Computed values

Q: What does PBE0-D3(BJ)/SMD//B3LYP-D4 with no outer waters give for the reaction of [Sn(OH)₄(H₂O)₂] with C₂H₂O₄ in water to give [Sn(C₂O₄)(OH)₂(H₂O)₂] and 2 H₂O (ligand, in any protonation state: oxalate) (remark: not checked against measurements, and ωB97M-V/SMD's mean absolute error on binding constants is 8.1 log units)?
A: The log10(Keq) at T = 25 °C is 11.0.